Simulation summary

Within r²SCAN, IrRh2Ni2Al5 in P4/mmm is found to have a formation energy per atom of -0.95 eV/atom.

A 2D sheet of Sb6S4Te5 in Cm (1L) was studied in mBEEF (remark: doubtful: it includes the strain energy of another functional's geometry), where its formation energy per atom equals -0.11 eV/atom.

Co2Ir3Al5 in C2/m was studied in HSE, where its formation energy per atom equals -0.88 eV/atom.

Within r²SCAN, Pb4Sn2S2Te3Se in Cm (remark: doubtful: it includes the strain energy of another functional's geometry) is found to have a formation energy per atom of -0.47 eV/atom.